r2SCAN+D3(BJ) run on Sn₂TeSe₆ in #162, at the lattice parameters of Sn₂TeS₆ finished: density of states within about 0.2 eV of the Fermi level = 0.045 states/eV per atom, shear modulus (Hill average) = 25.87 GPa, Young's modulus (Hill average) = 68.05 GPa, elastic constant C11 = 129.2 GPa, elastic constant C12 = 55.38 GPa, elastic constant C13 = 35.18 GPa
r2SCAN run on Ti₂V₂Si₂C in #8 finished: density of states within about 0.2 eV of the Fermi level = 0.596 states/eV per atom
OFR2 run on La₄GeTeSe₂ in #139 finished: density of states within about 0.2 eV of the Fermi level = 0.422 states/eV per atom
PBEsol run on BaMgZn₂ in #160, under uniaxial strain of -1% in the [0001] direction finished: density of states within about 0.2 eV of the Fermi level = 0.746 states/eV per atom, mean Fermi velocity = 3.847 10⁵ m/s, energy relative to the unstrained cell = 0.332 meV/atom, uniaxial stress, positive in tension = -0.406 GPa